First-principles data

compound & case & theory & result \\
\hline
protolysis transition state (AlH(CH$_{3}$)$_{2}$ + CH$_{3}$CH(CH$_{3}$)OH → Al(CH$_{3}$CH(CH$_{3}$)O)(CH$_{3}$)$_{2}$ + H$_{2}$, gas phase) & singlet pathway & ωB97X-D3(BJ) & d(H–H) of the forming bond 1.06 Å; Mayer bond-order index for the developing H-H bond 0.43 \\
reactant complex of the gas-phase protolysis NbH3Cp2 + HI → NbH2Cp2I + H2 & spin multiplicity 1 & ωB97X-D3(BJ) & interatomic distance for the H-H bond made in the reaction 1.50 Å; Mayer bond index for the H-H bond formed by the reaction 0.10 \\